When Sb_Ta (site 2 of 4) in Ta4Nb4CN3 in P3m1 (on 1 of 16 sublattice sites) is calculated with r2SCAN, the average DOS within approximately ±0.4 eV of the Fermi level is 0.426 states/eV per atom.